Calculated properties

Q: What does r2SCAN with spin–orbit coupling give for rubidium sodium zirconium sulfide (RbNaZrS3) (C2/c)?
A: The valence spin splitting is 0.00 meV, the valence spin splitting coefficient α is 0.00 eV Å, the conduction spin splitting is 0.00 meV and the conduction spin splitting coefficient α is 0.00 eV Å.